formula & case & theory & remark & harmonic wavenumber [cm-1] \\
\hline
α-cristobalite SiO2(101) surface with 4.9 single silanol groups per nm² & band of the O-H stretch of hydrogen-bonded OH bonded to Si (one mode per cell) at the reacting site after the step O-HfCl3* + N2H4 → O-HfCl2(NHNH2)* + HCl (earlier: HfCl4 binds at O-H and loses Cl as HCl), 1.6 nm² cell & DFT-PBEsol & such values missed their lab check in r2SCAN+rVV10; the product may have lower forms & 2973 \\